Calculated properties

AgGaSTe in #24 was studied in optB88-vdW, where its calculated lowest direct band-gap energy E$_{dir}$ equals 0.468 eV.
Sr2YAgSe4 in P2/m (at 8 GPa) was studied in r2SCAN+D3(BJ), where its calculated lowest direct band-gap energy E$_{dir}$ equals 1.345 eV.
CsH$_2$NaPt in #160 was studied in hybrid DFT (HSE06), where its calculated lowest direct band-gap energy E$_{dir}$ equals 2.671 eV.
Within AM05, AlHNaP in #186 is found to have a calculated lowest direct band-gap energy E$_{dir}$ of 2.907 eV.